DFT results

LaV0.75Cr0.25O3 [Pnma], random alloy; r2SCAN+U; mean first-shell distance R for V–O pairs 2.01 Å; mean first-shell distance R for Cr–O pairs 1.99 Å
Cu<sub>2</sub>HgGe<sub>0.267</sub>Sn<sub>0.733</sub>S<sub>4</sub> [I-42m, #121], random alloy; r²SCAN; mean first-shell distance R for Ge–S pairs 2.27 Å; mean first-shell distance R for Sn–S pairs 2.44 Å